DFT results

When intact adsorbed CO on non-crystalline HfO2 carrying 6.7 fluorine atoms per nm² of surface (coverage 0.84 per nm²) is calculated with r2SCAN on r2SCAN+rVV10 geometries (remark: one small patch, and a learned potential made the glass; the surface is metastable, as it has a lower form), the shift of the vacuum level by the adsorbate (relative to the adsorbate-free surface) is -0.20 eV.
We ran r2SCAN on r2SCAN+rVV10 geometries on the adsorbed product of the step O-WCl4* + BEt3 → O-WEtCl3* + BEt2Cl (earlier: WCl5 binds at O-H and loses Cl as HCl) on α-cristobalite SiO2(101) surface with 4.9 single silanol groups per nm² (coverage 0.61 per nm²) (remark: the product may have lower forms) and found that its shift of the vacuum level by the adsorbate (relative to the adsorbate-free surface) is 0.02 eV.
We ran r2SCAN on r2SCAN+rVV10 geometries on intact adsorbed Hf(NMe2)4 on bare Ge(100), with buckled dimers (p(2×2)) (coverage 0.78 per nm²) and found that its shift of the vacuum level by the adsorbate (relative to the adsorbate-free surface) is -1.28 eV.
We ran r2SCAN on r2SCAN+rVV10 geometries on intact adsorbed HCl on pristine (101) facet of anatase TiO2 (coverage 0.86 per nm²) and found that its shift of the vacuum level by the adsorbate (relative to the adsorbate-free surface) is 0.03 eV.